First-principles data

ωB97M-V/SMD//B3LYP-D4 gives the third transition state in the aqueous cleavage of the Si-N bond of Si(NH2)(OH)2-NHSiH3 (a cluster model of silicon nitride) by F⁻ (3 further explicit waters, etchant at 1 mol/L, associative path; at this point: H transfer) a Wiberg bond order (WBO) of the silicon–nitrogen bond to the leaving group of 0.33, an IAO partial charge of the central Si of 1.83 e and a charge of the departing N atom in the intrinsic atomic orbital basis of -0.96 e.

scalar-relativistic r2SCAN predicts that an isolated pair of neutral C and La atoms (lowest electronic state found, positive if the La end is positive) has a dipole at 1 Å internuclear separation of 1.59 D, a dipole at 1.1 Å internuclear separation of 3.88 D, a dipole at 1.2 Å internuclear separation of 3.90 D, a dipole at 1.3 Å internuclear separation of 4.87 D, a dipole at 1.4 Å internuclear separation of 5.50 D and a dipole at 1.5 Å internuclear separation of 5.89 D.

RPBE-D3//r2SCAN+rVV10 gives BH3 adsorbed on amorphous Al2O3 with 7.2 OH per nm² (coverage 0.90 per nm², intact) (remark: not checked against measurements; one small patch, and a learned potential made the glass; counts from the monomer, though the vapour can be largely dimers; the surface is metastable, as it has a lower form; a bond of the surface opens) an adsorption energy E_ads (negative = exothermic) of -1.50 eV.

scalar-relativistic r2SCAN predicts that the Ge + Br system (two neutral atoms in free space) (lowest electronic state found, relative to the separate atoms) (remark: not checked against measurements) has an interaction energy at a separation of 0.6 Å of 1013.2 eV, an interaction energy at a separation of 0.7 Å of 567.5 eV, an interaction energy at a separation of 0.8 Å of 325.8 eV, an interaction energy at a separation of 0.9 Å of 197.4 eV, an interaction energy at a separation of 1 Å of 124.8 eV and an interaction energy at a separation of 1.1 Å of 80.76 eV.

r2SCAN-D4//ωB97X-D3(BJ) predicts that the gas-phase ion-pair formation e⁻ + GeMe3I → GeMe2I⁺ + CH3⁻ + e⁻ (remark: not checked against measurements) has a thermochemical threshold E_th(0 K) of 10.02 eV.

ωB97M-V/SMD//B3LYP-D4 predicts that aq. HO2⁻ oxidation of SiH(SiH3)F-SiH3 (Si-Si bond, Si cluster model) (3 further explicit waters, etchant at 1 mol/L, multistep oxidation) (remark: this method missed its lab check) has an electronic energy of the fourth transition state relative to the separated reactants (Si-O forms, Si-Si breaks, O-O breaks and H transfer) of -60.3 kJ/mol and an electronic energy of the product complex relative to the isolated reactants of -623.3 kJ/mol.

r2SCAN predicts that the point defect Co_C in diamond (C) (remark: this charge state isn't settled) has a net atomic charge of Co from Bader analysis, defect charge state -1 of 0.68 e.

r2SCAN-D4//ωB97X-D3(BJ) gives ion-pair production in the gas phase (e + Mo(C4H6)(CO)3 → CO⁺ + Mo(C4H6)(CO)2⁻ + e) (ligand: butadiene) (remark: not checked against measurements) a thermochemical threshold E_th(0 K) of 14.44 eV.

r2SCAN predicts that a Ga atom (bonded to 4 O; 3.39 Å from the defect) at an O vacancy (charge +2; the missing O was bonded to 1 In, 1 Ga and 1 Zn; nearest metals Zn at 2.3 Å, Ga at 2.7 Å, In at 3.0 Å, In at 3.1 Å and Ga at 3.4 Å) in amorphous In-Ga-Zn-O (In:Ga:Zn = 2:1:2) (remark: such values missed their lab check; a learned potential made the glass) has a NQCC C_Q for Ga-71 of 18.4 MHz and a η (EFG) of 0.34.

PBE0-D3(BJ)//ωB97X-D3(BJ) gives gaseous SiEt2Cl (name: chlorodiethylsilicon) (remark: not checked against measurements) an ionisation energy (vertical) of 7.66 eV, an adiabatic ionization energy of 6.56 eV, a vertical electron affinity of 0.69 eV and an anion VDE of 2.09 eV.

HSE06 on r2SCAN geometries predicts that an H atom (of a hydroxyl; nearest O at 0.971 and 2.15 Å; its O has Zn at 2.03 Å (which has 4 O), Zn at 2.17 Å (3 O), In at 2.22 Å (6 O)) at interstitial H (charge -1; as a hydroxyl; nearest metals Zn at 2.3 Å, Zn at 2.4 Å, In at 2.5 Å, Zn at 2.8 Å and Zn at 3.1 Å) in amorphous In-Ga-Zn-O (In:Ga:Zn = 1:1:2) (remark: such values missed their lab check, which had only other elements; a learned potential made the glass; metals trap two of the electrons, and in HSE06 such forms are almost never as stable as charge +1) has a ²H C_Q of 0.289 MHz and a η (EFG) of 0.03.

PBEsol on rescaled r2SCAN geometries predicts that a freestanding [2-1-10]-oriented nanowire, 0.46 nm in diameter, of VSi2 (P6222) (6 atoms per repeat, as V2Si4, 300 K, current along the wire) (remark: not checked against measurements; its moments gain little, and may vanish with more k-points; gapped, so only thermal carriers conduct and the value is very unsure) has a ballistic conductance of 0.0904 G₀, a specific ballistic conductance G_b/A of 0.0424 ×10¹⁵ S/m², a ballistic conductance per unit area normalised by its bulk value of 0.0986 and a relative conductivity σ/σ_bulk (constant-τ approximation, same τ for both) of 0.0800.

RPBE//rev-vdW-DF2 predicts that Ir(MeCp) adsorbed on Ir(211) (remark: the same calculation in rev-vdW-DF2 missed its lab check) has an E_form (ref. Ir(s), CH4(g), H2(g)) of 5.89 eV.

CCSD(T)//ωB97X-D3(BJ) gives the gas-phase dissociative ionization e⁻ + AlH2(iBu) → AlH2 + iBu⁺ (rearranged) + 2 e⁻ (remark: not checked against measurements) a thermochemical threshold E_th(0 K) of 9.92 eV.

harmonic transition-state theory on r2SCAN+rVV10//rev-vdW-DF2 gives the reaction Ru(C2H5)Cp(CO)2* → Ru(C2H5)Cp(CO)* + CO* on Ru(0001) precovered with 7.5 H per nm² (1.59 nm² cell) (remark: the same calculation in rev-vdW-DF2 missed its lab check on clean surfaces' barriers; may be too fast, as any rise to the separated fragments isn't counted) a log10(k_f/s⁻¹) at 200 °C of 12.5, a log10(k_f/s⁻¹) at 300 °C of 12.7, a log10(k_f/s⁻¹) at 400 °C of 12.8 and a log₁₀ of the reaction probability per gas-surface collision at 300 °C, without blocking by the layer of 0.0.

r2SCAN+rVV10 gives ZrO2 in the tetragonal P42/nmc phase with 3.12% yttrium and 3.12% niobium substitution on the cation sublattice (stress-free, one quasi-random Zr30YNbO64 cell) an effective coordination number of oxygen of 3.3 and an average bond distance of O to its bonded neighbors of 2.149 Å.

transition-state theory on optB88-vdW//r2SCAN+rVV10 gives tricarbonyl(2,3-dimethylbutadiene)ruthenium adsorbed on a full inhibitor layer of pyridine (bound by pyridine → C5H4N* + ½ H2; 4.7 per nm²), less one molecule per cell, on bare Cu(111) surface (1.48 nm² cell, gas at 10 Pa) (remark: not checked against measurements; with estimated vibrations) a log10(equilibrium coverage) of the molecularly adsorbed species at 250 °C, as a fraction of sites and with reactions neglected of -4.9.

LC-ωPBE-D3(BJ)/SMD//B3LYP-D4 predicts that OH⁻ attack on Si(OH)3-H in water leading to Si–H cleavage (3 further explicit waters, etchant at 1 mol/L, an alternative to the lowest path found, associative path) (remark: this method missed its lab check) has a Gibbs energy of activation at 25 °C taken as the largest increase from the reactants or any preceding minimum of 52.6 kJ/mol.

rev-vdW-DF2//r2SCAN+rVV10 predicts that the reaction N-H* + Ti(NMe2)4 → N-Ti(NMe2)3* + HNMe2 (Ti(NMe2)4 = tetrakis(dimethylamido)titanium) at a full inhibitor layer of acetylacetone (enol) (bound by Hacac + NH2* → C5H7O2* + NH3; 3.4 per nm²) on NH2/NH-terminated amorphous Si3N4 (4.3 NH2/nm², 4.3 NH/nm²) (1.16 nm² cell) (remark: not checked against measurements; from a constrained structure, not a true saddle; its edge-sharing tetrahedra may be unusually reactive; one patch of a glass that a learned potential made; the slab has a lower form) has a transition-state energy relative to the separated reactants of 6.61 eV, an activation barrier from the adsorbed state of 7.27 eV and a transition-state destabilization by the inhibitor (positive if raised), inhibited minus uninhibited surface at their respective best sites of 6.88 eV.

r2SCAN+rVV10 predicts that the point defect P_Ga in zinc-blende GaSb (F-43m) has a net atomic charge of P from Bader analysis, defect charge state +2 of -0.53 e, a net atomic charge of P from Bader analysis, defect charge state +1 of -0.46 e and a net atomic charge of P from Bader analysis, defect charge state 0 of -0.39 e.

HSE06 on r2SCAN geometries gives an In atom (bonded to 6 O; 3.71 Å from the defect) at interstitial H (charge +1; as a hydroxyl; nearest metals Ga at 2.6 Å, In at 2.6 Å, Zn at 2.6 Å, Zn at 2.9 Å and Ga at 3.2 Å) in amorphous InGaZnO4 (remark: such values missed their lab check, which had only other elements; a learned potential made the glass; includes a lasting rearrangement of the glass) a C_Q(¹¹⁵In) of 232 MHz.

r2SCAN+rVV10 predicts that a vacuum-separated HfO2 (100) slab containing 8 cation planes and constructed from the tetragonal structure (space group P42/nmc) (indexed on a 3.6 × 3.6 × 5.2 Å cell, with 1 × (O replaced by 2 Cl) on each face per 37 Å² cell) (remark: not checked against measurements; it may have no barrier to the lower form; only metastable; the k-mesh can miss a band edge) has a mean IE of the two faces of 8.28 eV, a χ (mean of both faces) of 4.19 eV and a calculated E_g (counting any surface states) of 4.1 eV.

r2SCAN on r2SCAN+rVV10 geometries predicts that Sc substituting for Al paired with an N vacancy at the 180° domain wall on (11-20) in wurtzite AlN (the armchair inversion boundary, charge +1, defect at (0.333, 0.667, 0) and (0.333, 0.667, -0.5) of the non-polar parent's cell, one defect per 107 Å² of wall, wall moving held flat) (remark: not checked against measurements) has a clean-wall barrier for an equal wall area of 2.048 eV.

HSE06-D3//r2SCAN+rVV10 gives HBr on clean Si0.5Ge0.5(100)-p(2×2) with buckled dimers (coverage 0.82 per nm², intact) (remark: the same calculation in r2SCAN+rVV10 missed its lab check; one random arrangement of the alloy; at best metastable, as a reacted form is lower in r2SCAN+rVV10) an adsorption energy E_ads (negative = exothermic) of -0.45 eV.